Calculated properties

* Ga$_2$Te$_5$ (Cmc2$_1$): DFT-LDA hole conductivity effective mass (directional harmonic mean) 0.646 mₑ
* GaAg$_2$BSe$_4$ (I-4): DFT (PBEsol) (remark: doubtful) hole conductivity effective mass (directional harmonic mean) 0.638 mₑ
* Nb$_2$LiKO$_6$ (R3): AM05 (remark: doubtful) hole conductivity effective mass (directional harmonic mean) 1.596 mₑ
* Li2CdGeBr6 (R3): DFT (PBEsol) hole conductivity effective mass (directional harmonic mean) 1.691 mₑ, G$_{Hill}$ 11.97 GPa, aggregate Young's modulus Y (VRH) 31.51 GPa, second-order elastic constant C$_{11}$ 43.06 GPa, second-order elastic constant C$_{12}$ 20.11 GPa
* Sn$_2$SrCs$_2$Se$_3$S (Cm): DFT (PBEsol) (remark: doubtful) hole conductivity effective mass (directional harmonic mean) 0.573 mₑ
* NaLa2C3O9F (P-6m2): EV93 (remark: doubtful) hole conductivity effective mass (directional harmonic mean) 2.097 mₑ
* Ga$_2$AgLiS$_4$ (I-42m): mBEEF (remark: doubtful) hole conductivity effective mass (directional harmonic mean) 1.063 mₑ
* Ba$_2$SH$_2$ (P-3m1): DFT (PBEsol) hole conductivity effective mass (directional harmonic mean) 0.651 mₑ, G$_{Hill}$ 19.96 GPa, aggregate Young's modulus Y (VRH) 50.78 GPa, second-order elastic constant C$_{11}$ 62.37 GPa, second-order elastic constant C$_{12}$ 21.99 GPa
* RbMg4Sb3 (P4/mmm): r2SCAN meta-GGA hole conductivity effective mass (directional harmonic mean) 0.557 mₑ
* TlNa$_2$PS$_4$ (I-42m): DFT (PBEsol) (remark: doubtful) hole conductivity effective mass (directional harmonic mean) 0.735 mₑ
* cubic LiBaIrH6 (F-43m): DFT (PBEsol) (remark: doubtful) hole conductivity effective mass (directional harmonic mean) 5.370 mₑ
* In$_2$ZnSe$_4$ (R3m): r²SCAN+D4 hole conductivity effective mass (directional harmonic mean) 0.229 mₑ